Computed values

Crystal & Case & Method & Remark & Result \\
\hline
In-Ga-Zn oxide (amorphous, 2:1:3 metal atomic ratio) & O atom (bonded to 1 In and 3 Zn; 3.64 Å from the defect) at interstitial H (charge -1; as H on metal; nearest metals Zn at 1.6 Å, Zn at 1.9 Å, Zn at 2.8 Å, Zn at 3.0 Å and In at 3.1 Å) & HSE06 on r²SCAN geometries & such values missed their lab check; a learned potential made the glass; the structure isn't a minimum in HSE06; usually not the lowest form at this charge & ¹⁷O quadrupole coupling C_Q (eQV_zz/h) 2.43 MHz \\
gas-phase electron-impact dissociative ionization GeH3(CF3) + e⁻ → H⁺ + GeH2(CF3) + 2e⁻ & - & ωB97M-V//ωB97X-D3(BJ) & not checked against measurements & thermochemical threshold E_th(0 K) 17.04 eV \\
amorphous InGaZnO4 with a low mass density of 5.53 g cm⁻³ & In atom (bonded to 5 O at 2.01 to 2.21 Å), defect-free quenched configuration #7 & r²SCAN with semicore states & such values missed their lab check, which had only other elements; a learned potential made the glass & QCC C_Q for In-115 99 MHz \\
dissociative electron attachment to gas-phase ReF2 yielding F⁻ and ReF & - & r²SCAN-D4//ωB97X-D3(BJ) & not checked against measurements; a ground state's spin is unsure & thermochemical threshold E_th(0 K) 2.39 eV \\